Simulation summary

Calculations on a neutral Cu vacancy (10-fold site) in LaNiCu2 [R3m] (32-atom cell, from the pure elements) with HSE06 (remark: doubtful: it includes the strain energy of another functional's geometry) yield a formation energy of 0.63 eV.
Calculations on the (110) surface of Y2ZnAl [Fm-3m] (12.6 Å slab) with HISS yield a work function of 3.76 eV.
With MACE-MPA-0+D3(BJ) (machine-learned potential), we obtain for tellurium replacing selenium (TeSe) (next to 2 Pt and 1 Zr) in HfZr2PtSe8 [P2/m] (1/16 substitution) a substitution energy of 0.23 eV.
With WC, we obtain for gallium replacing tin (GaSn) in Li2SnGeS4 [Cm] (1/4 substitution) (remark: doubtful: it includes the strain energy of another functional's geometry) a substitution energy of 0.78 eV.
With SevenNet-0 (machine-learned potential), we obtain for phosphorus replacing germanium (PGe) (site 1 of 11) in SnGe11 [Pm] (1/44 substitution) a substitution energy of -0.02 eV.
With HSE06, we obtain for the (100) surface of Zr2Co2Sn [P4/mbm] (10.6 Å slab) (remark: doubtful: it includes the strain energy of another functional's geometry) a surface energy of 1.91 J/m².
With PET-OMAD-S (machine-learned potential), we obtain for the neutral hydrogen interstitial (H_i) in YW4O12 [I4/mmm] (34-atom supercell, referenced to the pure elements) a formation energy of 3.00 eV.
Calculations on the (11-20) surface of YNi2CuGa4 [R-3m] (6.1 Å slab) with r2SCAN yield a calculated band gap of 0.00 eV.
With HSE06, we obtain for the (11-20) surface of Co3AgCu2 [P3m1] (3.8 Å slab) a net magnetic moment of 1.03 μB per atom.
Calculations on CoNi2Si6 [C2/m] with vdW-DF (remark: doubtful: the k-mesh, or the interpolation on it, may be too coarse) yield a density of states within about 0.4 eV of the Fermi level of 0.185 states/eV per atom.
Calculations on Y3ScIn4N8 [Cm] with r2SCAN yield a calculated widest gap near the Fermi level of 1.450 eV and a calculated gap between filled and empty levels of 1.450 eV.
Calculations on the (100) surface of CaRhSiN [P4/nmm] (7.7 Å slab) with rVV10 (remark: doubtful) yield a density of states within about 0.2 eV of the Fermi level of 0.267 states/eV per atom.
Calculations on the (11-20) surface of CdHg3S2Te2 [R3m] (10.9 Å slab) with rMS-RPBEl yield an ionization potential of 5.16 eV.
Calculations on LaZnHfAs3 [P21/m] with HSE12s yield a density of states within about 0.4 eV of the Fermi level of 0.091 states/eV per atom.
Calculations on a neutral indium-site vacancy (VIn) in ZrIn6 [Fm-3m] (supercell of 28 atoms, under indium-rich conditions) with r2SCAN yield a formation energy of 0.04 eV.
With SG4, we obtain for the (10-10) surface of Sc2ZnAl3 [P63/mmc] (4.6 Å film) (remark: doubtful: it includes the strain energy of another functional's geometry) a surface energy of 1.53 J/m².
With vdW-DF, we obtain for K2InTiCl6 [R-3] a net magnetic moment of 0.10 μB per atom.
Calculations on Cd substituting for Ag in Ca2Ag2Al3 [C2/m] (1 in 12) with HSE06 yield a density of states within about 0.4 eV of the Fermi level of 0.364 states/eV per atom.
Calculations on tin replacing gallium (SnGa) in TlSe-type InGaSe2 (1/8 substitution) with r2SCAN yield a substitution energy of 1.29 eV.
Calculations on a neutral Sr vacancy in SrMgAgAl2 [Imm2] (25-atom cell) with HSE06 yield a density of states within about 0.4 eV of the Fermi level of 0.427 states/eV per atom.
Calculations on a (010)-oriented film of NbMo4 (approx. thickness: 9 Å, orientation: {110} (parent cubic basis), substitution: Re for outermost Mo) with r2SCAN yield a calculated band gap of 0.00 eV.
Calculations on rhenium replacing niobium (ReNb) in 1T-niobium diselenide (1/9 substitution) with HSE06 yield a density of states within about 0.4 eV of the Fermi level of 0.336 states/eV per atom.
Calculations on the (111) surface of Mn3Rh [Pm-3m] (10.3 Å slab) with PBEsol (remark: doubtful) yield a net magnetic moment of 0.37 μB per atom.
Calculations on mercury replacing aluminum (HgAl) (next to 6 Al and 8 Cu) in CoCu3Al4 [P4/mmm] (1/16 substitution) with r2SCAN yield a density of states within about 0.4 eV of the Fermi level of 0.200 states/eV per atom, a spin polarisation near the Fermi level of 3.35 %, a net spin moment of the cell of 2.669 μB and a largest spin moment on one atom of 0.848 μB.
Calculations on Ca5NbN4F2 [Amm2] with r2SCAN yield a density of states within about 0.4 eV of the Fermi level of 0.196 states/eV per atom.
Calculations on TiCu5 [F-43m] with SevenNet-l3i5 (machine-learned potential) yield a volume of 12.9 Å³ per atom.
With PBEsol, we obtain for the (11-20) surface of VNiGa [P-6m2] (8.1 Å slab) a surface energy of 2.21 J/m².
With HSE06, we obtain for a neutral C vacancy (site 1 of 2) in Zr5C4N [C2/m] (30-atom cell) a density of states within about 0.4 eV of the Fermi level of 0.193 states/eV per atom.
Calculations on the (11-20) surface of MgBeZnTe3 [P3m1] (6.4 Å slab) with HSE06 yield a calculated smallest direct gap of 2.686 eV.
With N12, we obtain for the (100) surface of Ca2Pt2Sn [Immm] (6.7 Å film) (remark: doubtful) a density of states within about 0.2 eV of the Fermi level of 0.588 states/eV per atom.
Calculations on a 2D form of Hf2VS4Te2 [C2/m] (layer number N = 1) with HISS yield a largest spin moment on one atom of 1.833 μB.
With PET-OMat-S (machine-learned potential), we obtain for Ag12Sn3Sb [Fmm2] a volume of 19.6 Å³ per atom.